When the complex formed by Cl at the C position and a Si-site vacancy in 4H-silicon carbide (No. 186) (lowest-energy structure taken separately for each charge) is calculated with DD-r2SCAN (remark: not checked against measurements), the min eig(Pij), elastic dipole tensor, q = -1, EF − E_VBM = 0 (positive for expansion) is 4.6 eV, the intermediate principal value of the force dipole tensor (elastic dipole, positive for dilation of the crystal) in the -1 charge state, EF at the valence band top is 13.6 eV and the largest eigenvalue of the defect force-dipole tensor at charge -1, with the Fermi level at the valence band edge (positive when the defect expands the lattice) is 16.7 eV.
When Li on Mg's site next to a vacancy of Mg in MgO (Fm-3m) (in the lowest form on its migration path) is calculated with DFT-r2SCAN (remark: the pair may not be bound; a rival form or path lies close; not checked against measurements), the min eig(Pij), elastic dipole tensor, q = -3, EF − E_VBM = 0 (positive for expansion) is 4.9 eV, the intermediate principal value of the force dipole tensor (elastic dipole, positive for dilation of the crystal) in the -3 charge state, EF at the valence band top is 7.7 eV and the largest eigenvalue of the defect force-dipole tensor at charge -3, with the Fermi level at the valence band edge (positive when the defect expands the lattice) is 7.7 eV.
We ran DFT-HSE06 on the complex formed by Be at the Ga position and S at the N position in hexagonal gallium nitride (lowest-energy structure taken separately for each charge) (remark: not checked against measurements) and found that its lowest eigenvalue of the elastic dipole tensor in charge state 0 (positive for lattice expansion) is 4.0 eV, its intermediate eigenvalue of the elastic dipole tensor in charge state 0 (positive for lattice expansion) is 4.6 eV and its P1 in the 0 charge state (elastic dipole principal values ordered P1 ≥ P2 ≥ P3, positive for dilatation of the crystal) is 7.7 eV.
We ran DFT-r2SCAN on the complex formed by Zn at the Al position and an Al-site vacancy in alpha-aluminum oxide (No. 167) (lowest-energy structure taken separately for each charge) (remark: the pair may not be bound; the supercell may bias an open shell's anisotropy; not checked against measurements) and found that its min eig(Pij), elastic dipole tensor, q = -3, EF − E_VBM = 0 (positive for expansion) is 6.3 eV, its intermediate principal value of the force dipole tensor (elastic dipole, positive for dilation of the crystal) in the -3 charge state, EF at the valence band top is 21.9 eV and its largest eigenvalue of the defect force-dipole tensor at charge -3, with the Fermi level at the valence band edge (positive when the defect expands the lattice) is 25.0 eV.
We ran DD-r2SCAN on Sc on Hf's site next to interstitial Li in monoclinic HfO2 (P21/c) (in its lowest form at each charge) (remark: not checked against measurements) and found that its lowest eigenvalue of the elastic dipole tensor in charge state 0 (positive for lattice expansion) is -2.6 eV, its intermediate eigenvalue of the elastic dipole tensor in charge state 0 (positive for lattice expansion) is 0.4 eV and its P1 in the 0 charge state (elastic dipole principal values ordered P1 ≥ P2 ≥ P3, positive for dilatation of the crystal) is 7.7 eV.
We ran DFT-r2SCAN on W on Ga's site in zinc-blende GaAs (F-43m) (in its lowest form at each charge) (remark: the spin is unsure) and found that its lowest eigenvalue of the elastic dipole tensor in charge state 0 (positive for lattice expansion) is 1.1 eV, its intermediate eigenvalue of the elastic dipole tensor in charge state 0 (positive for lattice expansion) is 1.1 eV and its P1 in the 0 charge state (elastic dipole principal values ordered P1 ≥ P2 ≥ P3, positive for dilatation of the crystal) is 2.4 eV.